{"formula": "Mg8Rh2In", "sg": "C2/m", "xc": "r²SCAN", "formation energy [eV/atom]": -0.22}
{"formula": "C8H14INO2Si", "sg": "P21", "xc": "r²SCAN+rVV10 shifted to the HSE06 gap", "long-wavelength index of refraction": 1.71, "electronic dielectric constant": 2.93, "RI at 589 nm": 1.74, "Δn(λ → ∞)": 0.134, "birefringence at 589 nm": 0.149, "constringence": 30}